Computed values

| crystal | functional | newly formed Si–S bond distance in product 1 [Å] | Mayer bond order of the new Si-S bond in the first product | Hirshfeld stockholder charge on the first product's silicon atom [e] | newly formed H–C bond distance in product 2 [Å] | Mayer bond order of the new H-C bond in the second product |
|---|---|---|---|---|---|---|
| the gas-phase protolysis Si(CH3)3(N(CH3)2) + CH3SH → Si(CH3)2(N(CH3)2)(SCH3) + CH4 | ωB97X-D3(BJ) | 2.14 | 1.11 | 0.37 | 1.10 | 1.00 |